Simulation summary

transition-state theory on r2SCAN+rVV10 run on methylated a-SiO2 (SiOCH model) with 2.8 Si-CH3 and 1.4 OH per nm², reaction O-H* + SiHCl3 → O-SiHCl2* + HCl, 1.45 nm² supercell, gas pressure 10 Pa (remark: not checked against measurements; one patch of a glass that a learned potential made; the slab may have a lower form) finished: Arrhenius desorption energy E_des of the gaseous product, T = 250 °C = 0.15 eV, log10 of the prefactor of desorption of the gaseous product in s⁻¹ at 250 °C = 14.0, log10 of the rate coefficient for desorption of the gaseous product in s⁻¹ at 250 °C = 12.6
transition-state theory on r2SCAN+rVV10 run on amorphous HfO2 with 6.7 OH/nm², reaction [C4H10O3P]H* + HfI4 → [C4H10O3P]HfI3* + HI at a full inhibitor layer of butylphosphonic acid (bound by BuPO3H2 + OH* → PC4H10O3* + H2O; 3.3 per nm²), 1.19 nm² supercell, gas pressure 10 Pa (remark: not checked against measurements; one patch of a glass that a learned potential made; with estimated vibrations) finished: Arrhenius desorption energy E_des of the gaseous product, T = 250 °C = 0.48 eV, log10 of the prefactor of desorption of the gaseous product in s⁻¹ at 250 °C = 15.5, log10 of the rate coefficient for desorption of the gaseous product in s⁻¹ at 250 °C = 10.9
transition-state theory on HSE06-D3(BJ)//r2SCAN+rVV10 run on a-Si3N4 with 4.3 NH2/nm² and 4.3 NH/nm², reaction Mo(C6H6)2 → Mo(C6H6)* + C6H6, 1.16 nm² supercell, gas pressure 10 Pa (remark: not checked against measurements; its edge-sharing tetrahedra may be unusually reactive; one patch of a glass that a learned potential made; the slab has a lower form) finished: Arrhenius desorption energy E_des of the gaseous product, T = 250 °C = 0.48 eV, log10 of the rate coefficient for desorption of the gaseous product in s⁻¹ at 250 °C = 10.7
transition-state theory on HSE06-D3(BJ)//r2SCAN+rVV10 run on amorphous Al2O3 with 7.2 OH/nm², reaction [C2H3O2]* + Mo(MeCp)(CO)2(NO) → [C2H3O2]Mo(MeCp)(CO)(NO)* + CO (Mo(MeCp)(CO)2(NO) = dicarbonyl(methylcyclopentadienyl)(nitrosyl)molybdenum) at a full inhibitor layer of acetic acid (bound by AcOH + OH* → C2H3O2* + H2O; 5.4 per nm²), less one molecule per cell,, 1.11 nm² supercell, gas pressure 10 Pa (remark: not checked against measurements; one patch of a glass that a learned potential made; the reference layer relaxed to a lower form; the slab has a lower form; with estimated vibrations) finished: Arrhenius desorption energy E_des of the gaseous product, T = 250 °C = 0.13 eV, log10 of the rate coefficient for desorption of the gaseous product in s⁻¹ at 250 °C = 12.6